## an isolated pair of neutral He and Tc atoms, lowest electronic state found, head-on collision, by centre-of-mass energy
scalar-relativistic r²SCAN results
remark: not checked against measurements; r2SCAN's free Tc atom has a configuration that isn't the lowest in CCSD(T)
distance of closest approach (at 1 eV): 1.780 Å
distance of closest approach (at 3 eV): 1.408 Å
distance of closest approach (at 10 eV): 1.115 Å
distance of closest approach (at 30 eV): 0.877 Å
distance of closest approach (at 100 eV): 0.631 Å

## NH3 adlayer on Al-terminated Al3Ti(110), 1.4 nm² cell
rev-vdW-DF2 results
remark: not checked against measurements; at best metastable in rev-vdW-DF2
mean adsorption energy per adsorbate (negative if bound) (5.7 per nm²): -0.50 eV